DFT results

compound & case & theory & remark & binding energy of the complex (n-type limit, EF = Ec, isolated defects minus complex) [eV] \\
\hline
ferroelectric orthorhombic HfO2 & defect pair of a Si atom occupying a Hf lattice site and a Ti atom occupying a Hf lattice site & HSE06 hybrid DFT & Si_Hf–Ti_Hf(-4) may not be converged & -0.34 \\